DFT results

- Zn3PrBi2 [P-3m1]: PET-OMat-S (machine-learned potential) volume 24 Å³ per atom